DFT results

RPBE run on niobium nitride (NbN) (space group Fm-3m), in biaxial tension in (110), equal strains in the plane, free along its normal (remark: in r2SCAN the structure is unstable, or nearly so, even before it's strained) finished: mean in-plane Cauchy stress at a biaxial strain of 0.8% = 3.46 GPa, mean in-plane Cauchy stress at a biaxial strain of 2% = 8.69 GPa, mean in-plane Cauchy stress at a biaxial strain of 4% = 16.2 GPa, mean in-plane Cauchy stress at a biaxial strain of 6% = 21.7 GPa, mean in-plane Cauchy stress at a biaxial strain of 8% = 24.9 GPa, mean in-plane Cauchy stress at a biaxial strain of 10% = 27.4 GPa